{"compound": "ordered In0.25Ga0.75N", "space_group": "Cm, no. 8", "system": "(0 1 0) face, InGa3N4 termination above InGa3N4, from the bulk band edges", "method": "HSE", "E_vac − E_VBM [eV]": 5.97}